1. SrLa2PbO6 [R-3, #148]: HSE06 hybrid DFT mean atomic volume 17 Å^3/atom
2. Zr3Ta5N6 [C2/m, #12]: PET-OMat-S (machine-learned potential) K0 246 GPa
3. C3H7NO2Te [P212121, #19]: r²SCAN+D3(BJ) calculated Eg 3.8 eV
4. Zn3N2 [Fmmm]: r2SCAN meta-GGA mean atomic volume 12 Å^3/atom